Simulation summary

HfO2 (hafnium(IV) oxide) in #29, defect pair of hafnium-site aluminum and oxygen-site nitrogen, charge -1, spin 1/2, on the O site with 3 Hf at a mean 2.10 Å, about C1 symmetry, nucleus: N with 1 Al at 1.97 Å and 2 Hf at 2.22 to 2.23 Å, part of the defect and with the most spin | HSE06 (remark: the electron may be partly the host's own) | ¹⁴N isotropic hyperfine coupling constant 22.6 MHz | nitrogen-14 anisotropic hyperfine parameter (A∥ − a)/2 37.9 MHz | ¹⁴N nuclear quadrupole coupling constant 5.73 MHz | quadrupolar asymmetry parameter ηQ 0.19 | local spin population from Voronoi analysis 0.867 electrons | s-orbital spin population in the atom's PAW sphere 0.019 electrons
gaseous Ru(EtCp)Et, name: ethyl(ethylcyclopentadienyl)ruthenium | G0W0@ωB97X-D3(BJ)//ωB97X-D3(BJ) (remark: not checked against measurements) | electron binding energy of occupied level 13, numbered downward from the highest with degenerate levels taken together 14.8 eV | electron binding energy of occupied level 14, numbered downward from the highest with degenerate levels taken together 15.1 eV | electron binding energy of occupied level 15, numbered downward from the highest with degenerate levels taken together 15.6 eV | electron binding energy of occupied level 16, numbered downward from the highest with degenerate levels taken together 16.7 eV | electron binding energy of occupied level 17, numbered downward from the highest with degenerate levels taken together 17.6 eV | electron binding energy of occupied level 18, numbered downward from the highest with degenerate levels taken together 17.9 eV
α-cristobalite SiO2(101) with a single-silanol density of 4.9 nm⁻², band of the symmetric C-H stretch of CH2 bonded to C and Zn (one mode per cell) at the reacting site after the step O-SiMe3* + ZnEt2 → O-ZnEt* + SiMe3Et (earlier: SiMe3(NMe2) binds at O-H and loses NMe2 as HNMe2), in-plane cell area of 1.6 nm² | r2SCAN+rVV10 (remark: the product may have lower forms) | bond length averaged over the stretching bonds 1.099 Å | Cartesian IFC between the bonded atoms in the bond direction 28.5 eV/Å²
HCOO(ads) on Ir(211) with an initial acetylacetonate coverage of 1.6 per nm², 1.82 nm² cell, acac: acetylacetonate | r2SCAN+rVV10//rev-vdW-DF2 (remark: the same calculation in rev-vdW-DF2 missed its lab check on clean surfaces; the layer rearranges into a lower form than its reference; the search may have missed a lower arrangement of the layer; the clean surface's cell may differ in width) | change in adsorption energy relative to the clean surface (positive = weaker binding) 0.04 eV
ZnInGaO4 (IGZO) in #160, oxygen-site arsenic, uncharged defect, 1 unpaired electron, oxygen position with 1 Ga and 3 Zn in the first shell, ordered lattice, mean over crystal directions | PBEsol (partly with r2SCAN force constants) + T-matrix and Boltzmann transport (remark: the same calculation in r2SCAN missed its lab check; leaves out scattering by the defect's spin or reorientation; the real, disordered material conducts heat much less well) | critical defect concentration for a 10% drop in κL at 300 K 7.9e+18 cm^-3 | critical defect concentration for a 50% drop in κL at 300 K 1.7e+20 cm^-3
GaN (gallium mononitride), defect pair of gallium-site indium and gallium-site manganese, charge +2, spin 1, about C1 symmetry, nucleus: Ga with 4 N at 1.92 to 2.05 Å, 3.19 Å from the atom with the most spin | DD-PBE0 on HSE06 geometries | e²qQ/h for ⁶⁹Ga 32.2 MHz | local spin population from Voronoi analysis 0.008 electrons
AlN(10-10), with one NH2 on each top Al and one H on each top N, after replacing 1.1 NH2 per nm² by Br, reaction NH2(surface) + HBr(g) → Br(surface) + NH3(g), 0.93 nm² cell | r2SCAN+rVV10 (remark: not checked against measurements) | avg. reaction energy, zero to current coverage -0.97 eV
α-aluminum(III) oxide in #167, aluminum-site molybdenum, overall spin moment 0 μB when the defect charge is +3, 1 μB when it is +2 | HSE06 + one-dimensional multiphonon theory (remark: the carrier changes its orbital on the way; the repulsion is overstated; such values missed their lab check badly, and real capture can be far faster) | direct non-radiative multiphonon capture cross-section for holes at 300 K, defect initially in charge state +2 2.2e-21 cm² | direct non-radiative multiphonon capture cross-section for holes at 150 K, defect initially in charge state +2 5.8e-23 cm² | direct non-radiative multiphonon capture cross-section for holes at 450 K, defect initially in charge state +2 1.2e-20 cm² | hole trapping coefficient at 300 K via direct multiphonon emission, trap charge state +2 prior to capture 1.8e-14 cm³/s | thermal activation energy of σp near 300 K, hole capture by the defect in charge state +2 0.12 eV